Compound & Space group & System & Method & Remark & Result \\
\hline
gaseous GeF2I2 & - & name: difluorodiiodogermane & binary-encounter-Bethe (BEB) theory on G0W0 levels//ωB97X-D3(BJ) & not checked against measurements & total electron ionization cross section at 12 eV 0.735 Å²; total electron ionization cross section at 15 eV 2.86 Å²; total electron ionization cross section at 20 eV 6.30 Å²; total electron ionization cross section at 30 eV 10.9 Å²; total electron ionization cross section at 50 eV 14.1 Å²; total electron ionization cross section at 70 eV 14.6 Å² \\
Ni atom inserted into amorphous MgAl2O4 & - & cell average, taking the minimum-energy configuration from each cell & HSE06 on r2SCAN geometries & not checked against measurements; a learned potential made the glass; an electronic state is unsure & (+/0) donor level above the valence band 4.23 eV; acceptor ionization energy (0/-) 4.64 eV \\
P42/nmc tetragonal ZrO2 containing 3.12% barium and 3.12% tungsten on the metal sites & - & relaxed lattice parameters and positions (zero stress), one Zr30BaWO64 SQS, no configurational averaging & r2SCAN+rVV10 & not checked against measurements & mean high-frequency relative permittivity 5.08 \\
Re & P6_3/mmc & unsupported nanowire of diameter 0.77 nm with its axis along [10-10], made, 15 atoms per unit cell, T = 300 K, transport along the wire axis & r2SCAN & not checked against measurements & ballistic quantum conductance at ΔE_F = -0.2 eV 4.24 G₀; ballistic quantum conductance at ΔE_F = -0.1 eV 2.68 G₀; ballistic quantum conductance at ΔE_F = +0.1 eV 4.14 G₀; ballistic quantum conductance at ΔE_F = +0.2 eV 5.62 G₀ \\
C & Fd-3m & interstitial C in the core of the full 60° dislocation, Burgers vector 1/2⟨110⟩, line along ⟨110⟩, glide plane (111), core structure: glide set, with a 5/7 ring and its core atoms paired along the line, one defect per 10.1 Å of line & HSE06 on r2SCAN geometries & the same calculation in r2SCAN missed its lab check in Si & defect–dislocation interaction energy at defect charge q = 0, with attraction counted as positive 8.14 eV; defect–dislocation interaction energy at defect charge q = +1, with attraction counted as positive 7.89 eV; defect–dislocation interaction energy at defect charge q = -1, with attraction counted as positive 9.29 eV \\
diamond cubic Si & Fd-3m & tellurium-bismuth pair (Te_Si–Bi_Si), total magnetic moment 1 μB for q = +2 and 0 μB for q = +1 & HISS & one charge is never the lowest (negative U); it has rearranged away from the named sites; the pair isn't bound at some charges; one vibration describes it poorly; such values missed their lab check & Huang–Rhys factor in charge state +2, starting from the geometry of charge state +1 67; energy of the effective phonon mode at charge +2, 1D configuration coordinate for the +2/+1 transition 7 meV; Huang–Rhys factor in charge state +1, starting from the geometry of charge state +2 53; energy of the effective phonon mode at charge +1, 1D configuration coordinate for the +2/+1 transition 10 meV; emission FWHM at 0 K for electron capture in charge state +2 0.09 eV \\
product complex of the gas-phase abstraction Rh(MeCp)(chd) + F → Rh(cyclo[CH2CHCHCHCHCH])(MeCp) + HF & - & doublet; chd: 1,3-cyclohexadiene & ωB97X-D3(BJ) & - & r(C–H) of the scissile bond 2.31 Å; carbon-hydrogen bond order from Mayer analysis for the bond that the reaction breaks 0.03; F-H bond distance (bond that forms during the reaction) 0.95 Å; Mayer bond order (MBO) of the F–H bond created during the reaction 0.89 \\
elementary step SiH3N(CH3)2(ads) → SiH2N(CH3)2(ads) + H(ads) on Ni-terminated δ-Ni2Si(100) (cell axes b < a < c) at Ni precoverage of 22.9 nm⁻² & - & 1.05 nm² surface supercell & RPBE//rev-vdW-DF2 & - & TS energy vs. gas-phase reactant -1.32 eV; change in apparent activation energy relative to the clean surface, both measured from the gas phase -0.25 eV \\
the product complex of the gas-phase ligand exchange Pt(acac)2 + BCl3 → Pt(acac)Cl + BCl2OC(CH3)(CHC(CH3)(O)) & - & singlet; acac: acetylacetonate & PW6B95-D3(BJ)//ωB97X-D3(BJ) & not checked against measurements & enthalpy relative to the separated reactants at 298 K -135.5 kJ/mol \\
Al2Au & Fm-3m & neutral vacancy on the aluminum sublattice, chemical-potential range limited by precipitation of the pure elements or by vacancies forming spontaneously, without other compounds as competing phases & r2SCAN & not checked against measurements & formation energy under Au-rich conditions 1.18 eV; formation energy under Al-rich conditions 1.90 eV \\
β-Si3N4 & - & rhenium substituting for silicon, charge +2, spin 1/2, about Cs symmetry, nucleus: Si with 4 N at 1.70 to 1.80 Å, 3.09 Å from the atom with the most spin, mean of 2 alike & DD-PBE0 on HSE06 geometries & the isotropic part lacks core polarization & isotropic hyperfine interaction with the ²⁹Si nucleus -24.2 MHz; b(²⁹Si) (A∥ = a + 2b) -1.86 MHz \\
amorphous La2Si2O7 & - & reaction La-O + CH3OH → La-OCH3 + H-O of one molecule with one La-O bond, at one 2.16 Å bond picked for a low transition state and for a low product, with the attacked La bonded to 6 O, and the leaving O to 3 La at angles of 127° and 138° to the bond, in the product & r2SCAN+rVV10 & a learned potential made the glass; other bonds change too; the attacked bond doesn't fully break & r(La_attacked–O_leaving) 2.36 Å; r(La_attacked–O_molecule) 2.36 Å; separation of the migrating hydrogen from the molecule-derived oxygen 2.73 Å; O(leaving)–H(transferred) distance 0.98 Å \\
reactant complex of the gas-phase ligand exchange Sb(N(CH3)2)3 + AlCl3 → Sb(N(CH3)2)2Cl + Al(N(CH3)2)Cl2 & - & total electron spin 0 & ωB97X-D3(BJ) & - & S_rel (298 K, 1 bar, separated reactants as zero) -192.2 J/(mol K); Σq_Hirshfeld (atoms of reactant 1) 0.32 e \\
Nb 6-atom cluster supported on TiN(111) with a complete NH layer occupying the next layer of N sites & - & best structure from the search, no reaction with the substrate & RPBE & the same calculation in r2SCAN+rVV10 missed its lab check; a larger cell may hold a lower, longer shape; rests on an intact structure that is metastable against reacting with the surface; a cluster reacted with the surface in this method; an idealized termination; the flat form isn't level & energy per atom to break the cluster up completely into isolated adatoms on the surface 0.41 eV; binding energy of one atom to the rest of the adsorbed cluster, relative to an isolated adatom (positive if bound) 0.64 eV; E_form per atom (vs. bulk metal) 1.75 eV; cluster binding energy per atom with respect to atoms in vacuum (> 0 if bound) 4.64 eV; reaction energy for dissociation into adsorbed fragments of 4 and 2 atoms 0.66 eV; reaction energy for dissociation into adsorbed fragments of 3 and 3 atoms 0.94 eV \\
the reaction MoO2Cl2(g) + 5/3 BH3(g) → Mo(s) + 2/3 BCl3(g) + BH2OH(g) + H2O(g) & - & - & rev-vdW-DF2 & this method missed its lab check, putting depositions too far uphill & reaction energy (electronic) -2.54 eV; reaction free energy at 200 °C with each gas at 1 bar -2.22 eV; reaction free energy at 300 °C with each gas at 1 bar -2.21 eV; reaction free energy at 400 °C with each gas at 1 bar -2.19 eV \\
BN & F-43m & interstitial B, charge +3, Td symmetry, atom: the defect's B, with 4 N and 6 B as neighbours & r2SCAN & - & on-site force constant along the stiffest axis (all other atoms fixed) 26.6 eV/Å²; on-site IFC (intermediate axis, other atoms fixed) 26.2 eV/Å²; smallest eigenvalue of the on-site force-constant matrix with all other atoms held fixed 25.8 eV/Å² \\
TiSi2O6 glass & - & reaction Si-O + H2O → Si-OH + H-O of one molecule with one Si-O bond, at a single typical bond 1.61 Å long, where the attacked silicon has 4 Si–O bonds and the leaving oxygen has 1 O–Si and 1 O–Ti bonds 139° apart & PBE0-D3(BJ) on r2SCAN+rVV10 geometries & a learned potential made the glass; the attacked bond doesn't fully break; a higher saddle may lie on the way & calculated electronic gap of the cell at k = 0 in the transition state (TS) 5.46 eV \\
second transition state in the aqueous cleavage of the Si-O bond of Si(NH2)3-OSiH3 (a cluster model of silicon oxynitride) by HF2⁻ with NH4⁺ & - & 3 further explicit waters, etchant at 1 mol/L, its parts already together, associative path; at this point: H transfer & ωB97M-V/SMD//B3LYP-D4 & - & Wiberg bond index of the Si–O bond to the leaving group 0.67; q_IAO(central Si) 1.82 e; IAO charge on the leaving O -1.02 e \\
m-WO3(001), clean surface & - & etch step SOCl2(g) → 2 Cl (each on 1 W) + SO (on 1 O) (SOCl2 breaking its S-Cl bond), surface unit cell of 1.08 nm² & transition-state theory on rev-vdW-DF2//r2SCAN+rVV10 & not checked against measurements & log10 of the reaction rate per free site (s⁻¹) from the gas at 1 Torr and 25 °C -1.7; log10 of the reaction rate per free site (s⁻¹) from the gas at 1 Torr and 250 °C -1.0; log10 of the reaction rate per free site (s⁻¹) from the gas at 1 Torr and 600 °C -0.4; common logarithm of the elementary-step rate constant in s⁻¹ at 25 °C, referenced to the adsorbed state 2.6; common logarithm of the elementary-step rate constant in s⁻¹ at 250 °C, referenced to the adsorbed state 6.5; common logarithm of the elementary-step rate constant in s⁻¹ at 600 °C, referenced to the adsorbed state 8.7 \\
baddeleyite-type HfO2 & - & strontium-niobium pair (Sr_Hf–Nb_Hf), charge -2, spin 1/2, about C1 symmetry, nucleus: Nb with 7 O at 1.93 to 2.32 Å, part of the defect and with the most spin & PBEsol on HSE06 geometries & transition-metal guests' couplings missed their lab check; the orbital term is left out, and may be large & anisotropic hyperfine constant b of ⁹³Nb (A∥ = a + 2b) -90.2 MHz \\
wurtzite GaN & P63mc & Li on Ga's site next to interstitial Li, in its lowest form at each charge & HSEsol & not checked against measurements & relaxation volume ΔV_rel of the 0 charge state 5.5 Å³; slope of the defect formation energy versus biaxial strain in the (001) plane (tensile positive) for charge state 0 -154 meV/%; strain derivative of the defect formation energy for uniaxial stress along [100] (tensile strain positive), charge state 0, minimum over defect orientations -59 meV/%; maximum ∂E_form/∂ε over orientations, uniaxial tension along [100] with lateral relaxation, charge state 0 -36 meV/% \\
bixbyite In2O3 & Ia-3 & Mg on In's site next to Ti on In's site, charge +1, spin 1/2, on the In site with 6 O at a mean 2.18 Å and the In site with 6 O at a mean 2.19 Å, about C1 symmetry, nucleus: O with 1 Ti at 1.93 Å and 3 In at 2.32 to 2.48 Å, 2.25 Å from the atom with the most spin & r2SCAN on HSE06 geometries & a lower, rearranged state exists & eQV_zz/h at the ¹⁷O nucleus -3.95 MHz; spin-up minus spin-down electron count in the atom's Voronoi cell 0.318 electrons \\
GeSe2 glass & - & one H2 molecule, closest guest–host pair H···Se at 2.72 Å, in one cell's bottleneck centred 2.21 Å from the nearest atom of the glass without the guest & PBE0-D3(BJ) on r2SCAN+rVV10 geometries & not checked against measurements; a learned potential made the glass & percolation barrier for permeation through the glass, measured from the free gas 0.24 eV; diffusion activation energy E_D (maximum along the most favourable pathway through the glass, measured from the most stable site) 0.39 eV \\
rutile (TiO2) & - & ruthenium substituting for titanium, total magnetic moment 2 μB for q = 0 and 1 μB for q = -1 & HSE06 & depends on the cell's size & offset ΔQ of the potential energy curve minima for charge states 0 and -1 1.49 amu^½ Å; maximum displacement of any atom between the q = 0 and q = -1 geometries 0.07 Å \\